Calculated properties

DFT-r2SCAN gives BaCaCd4 (space group P6/mmm) a formation energy of -0.38 eV atom⁻¹.